Computed values

crystal & space group & case & functional & remark & result \\
\hline
LaFe & R-3m & calcium substitutional on lanthanum, 1 out of 14 & GGA-PBEsol & - & electronic DOS in a window of about ±0.4 eV centered on the Fermi energy 1.214 states/eV per atom; near-E$_{F}$ spin polarization -4.91 %; net spin magnetization integrated over the cell 16.59 μ_B; largest atomic spin magnetic moment 1.218 μ_B \\
InNbO$_{4}$ (indium niobate) & P2/c & silver substitutional on indium, 12.5% Ag-doped & HSE & - & lattice parameter along the a axis 4.827 Å; b lattice parameter 5.758 Å; unit-cell edge length c 5.181 Å; change in cell volume per atom -0.094 % \\
MnFeAl$_{2}$ & Cmcm & - & GGA-PBEsol & - & electronic DOS in a window of about ±0.2 eV centered on the Fermi energy 0.885 states/eV per atom; near-E$_{F}$ spin polarization -74.31 %; G$_{VRH}$ 71.06 GPa; polycrystalline Young's modulus (Hill) 187.0 GPa; largest atomic spin magnetic moment 2.080 μ_B; ν$_{H}$ 0.316 \\
ZrTeS$_{4}$ & - & bromine substitutional on sulfur (next to 2 Te and 1 Zr) in a sheet, 1 out of 48 & HSE12s & doubtful: the cells may differ in a second way, such as a distortion that only some of them made, so their differences needn't come from the stated change & valence band maximum below the vacuum level 4.81 eV \\
WMoGeSi$_{3}$ & Cmcm & - & r2SCAN+D3(BJ)+SOC & - & calculated E$_{g}$ 0.00 eV \\
Fe4Pt3Pd2 & C2/m & - & TM & - & magnetization M 1.56 μB/atom \\
Ni$_{6}$PtGe$_{4}$ & P3m1 & indium substitutional on germanium (site 1 of 4), 1 out of 12 & r2SCAN+rVV10 & - & ΔE$_{sub}$ -0.03 eV \\
NiAs-type titanium monosulfide & - & ruthenium substitutional on titanium, 1 out of 18 & GFN1-xTB (tight binding) & - & electronic DOS in a window of about ±0.4 eV centered on the Fermi energy 3.146 states/eV per atom \\
TiNb$_{12}$Al$_{3}$ & Pmmm & neutral aluminum-on-niobium antisite defect (site 4 of 5), calculated in a cell of 32 atoms & vdW-DF3-opt2 & - & electronic DOS in a window of about ±0.4 eV centered on the Fermi energy 1.045 states/eV per atom \\
Ni$_{6}$Au$_{2}$Sn$_{7}$Pb$_{5}$ & Pm & - & GGA-PBEsol & - & electronic DOS in a window of about ±0.4 eV centered on the Fermi energy 0.430 states/eV per atom; energy relative to the composition-weighted average of Ni$_{3}$AuSn$_{6}$ and Ni$_{3}$AuPb$_{6}$ in their R-3m forms 15.52 meV/atom \\
HfZr$_{3}$N$_{2}$ & Cmmm & niobium substitutional on hafnium, 1 out of 4 & r²SCAN & - & ΔE$_{sub}$ 0.57 eV \\
(001) Cr$_{4}$AlTe$_{8}$ surface & F-43m & 16.6 Å thick film & GGA-PBEsol & - & work function φ 4.87 eV \\
Ca2Ni2GaC & Immm & (100) surface, 4.0 Å film & HSE & - & calculated E$_{g}$ 0.00 eV \\
(010) K$_{2}$BeO$_{2}$ surface & P2$_{1}$/c & 11.5 Å thick film & HLE16 & - & calculated smallest valence-to-conduction band gap at the same k-point 2.754 eV \\
MnPd$_{14}$Ag & P4/mmm & neutral oxygen interstitial defect, 32-atom supercell, elemental reference states & GGA-PBEsol & - & defect formation enthalpy ΔH$_{f}$ 0.83 eV \\
Ga2Al2NP3 & P3m1 & - & HSE12 & - & calculated E$_{g}$ 1.16 eV \\